DFT results

We ran PBEsol on tetragonal Cs$_{4}$I$_{5}$Tl in I4, tetragonal and found that its average high-frequency dielectric constant is 3.269, its isotropically averaged refractive index n(λ → ∞) is 1.808 and its optical birefringence (extraordinary minus ordinary) is -0.012.